Simulation summary

Task: estimate the DFT (r2SCAN) result for Co2ZnB2 (Cmmm).
Answer: calculated density 7.57 g cm⁻³, energy relative to competing phases 84 meV atom⁻¹, cohesive energy per atom 4.81 eV/atom and N(E<sub>F</sub>) 0.38 per eV per atom

Task: estimate the DFT (r2SCAN) result for rhombohedral Cd<sub>3</sub>MgTe<sub>4</sub> (R3m).
Answer: calculated density 5.19 g cm⁻³, energy relative to competing phases 1 meV atom⁻¹ and cohesive energy per atom 2.44 eV/atom

Task: estimate the optB86b-vdW result for rhombohedral ZrP<sub>2</sub>Se<sub>6</sub> (R3).
Answer: calculated density 4.28 g cm⁻³ and energy relative to competing phases 42 meV atom⁻¹

Task: estimate the DFT (r2SCAN) result for orthorhombic NbHfB<sub>2</sub> (Cmcm).
Answer: calculated density 9.72 g cm⁻³, energy relative to competing phases 86 meV atom⁻¹, cohesive energy per atom 7.04 eV/atom and N(E<sub>F</sub>) 0.31 per eV per atom

Q: What does r2SCAN+rVV10 give for MgBeSi2N4 (Pc)?
A: The calculated density is 3.20 g cm⁻³, the energy relative to competing phases is 43 meV atom⁻¹ and the cohesive energy per atom is 5.71 eV/atom.

When AlLaO3 (pseudocubic perovskite, R-3c) is measured, the density is 6.51 g/cm³ (single crystal, 298 K).
Q: What does DFT (r2SCAN) give for cubic AlLaO<sub>3</sub> (Pm-3m)?
A: The calculated density is 6.54 g cm⁻³ and the cohesive energy per atom is 6.82 eV/atom.

When SnFe2Cu6S8 (P-4m2) is measured, the density is 4.66 g/cm³ (mawsonite).
Q: What does DFT (r2SCAN) give for mawsonite SnFe<sub>2</sub>Cu<sub>6</sub>S<sub>8</sub>?
A: The calculated density is 4.73 g cm⁻³, the energy relative to competing phases is 10 meV atom⁻¹ and the cohesive energy per atom is 3.94 eV/atom.

Task: estimate the DFT (r2SCAN) result for monoclinic TiGa<sub>2</sub>Ba<sub>4</sub>TeO<sub>12</sub> (C2/m).
Answer: calculated density 6.73 g cm⁻³ and cohesive energy per atom 5.33 eV/atom

Experiment gives Bi2Te3 (tellurobismuthite, R-3m) a density of 7.642 g/cm³ (natural mineral, Dahlonega).
Q: What does r2SCAN+D4 give for Bi2Te3 (P63mc)?
A: The calculated density is 7.47 g cm⁻³ and the energy relative to competing phases is -63 meV atom⁻¹.

Q: What does DFT (r2SCAN) give for orthorhombic Nb<sub>2</sub>CsO<sub>4</sub> (Pmm2)?
A: The calculated density is 5.62 g cm⁻³, the energy relative to competing phases is 17 meV atom⁻¹, the cohesive energy per atom is 6.13 eV/atom and the N(E<sub>F</sub>) is 0.30 per eV per atom.

Q: What does DFT (r2SCAN) give for orthorhombic SnIr<sub>3</sub>Y<sub>3</sub> (Cmcm)?
A: The calculated density is 10.55 g cm⁻³, the energy relative to competing phases is 39 meV atom⁻¹, the cohesive energy per atom is 6.14 eV/atom and the N(E<sub>F</sub>) is 0.70 per eV per atom.

Q: What does DFT (r2SCAN) give for Fe3As (Cmcm)?
A: The calculated density is 7.75 g cm⁻³, the energy relative to competing phases is 26 meV atom⁻¹, the cohesive energy per atom is 4.25 eV/atom and the N(E<sub>F</sub>) is 0.45 per eV per atom.